Ru2GaP (100) surface [P21, #4], 4.8 Å slab; DFT (PBE); specific surface energy 1.33 J m⁻²
Si7GeC3Sn3 [Cm]; DFT (PBE); average DOS within approximately ±0.4 eV of the Fermi level 0.137 states/eV per atom